DFT results

In2Al3P4As (Imm2) by r2SCAN meta-GGA => unit-cell parameter a 4.018 angstrom, unit cell dimension b 20.06 angstrom, lattice constant c 5.681 angstrom, theoretical density 3.695 g/cc, average nearest-neighbor distance 2.414 angstrom, average nearest-neighbor distance around Al (CN = 4) 2.396 angstrom
ordered In0.2Al0.8P (R3m), +1% biaxial strain in the (0001) plane by vdW-DF3-opt2 => theoretical smallest direct gap 1.862 eV